DFT results

Compound, Symmetry, Case, Theory, Largest lasting moment of a d shell in the paramagnet [μB], Largest instantaneous moment of a d shell [μB]
pyrolusite (MnO2), -, -, PBEsol+DMFT, 2.901, 3.107
CrKSeTe, R3m, "neutral V_Se, calculated in a cell of 28 atoms", PBEsol+DMFT, 3.904, 4.033
HfO6V2, C2/m, -, PBEsol+DMFT, 0.992, 1.577
AlFeSi, I4mm, "neutral V_Al, calculated in a cell of 27 atoms", PBEsol+DMFT, 0.688, 1.722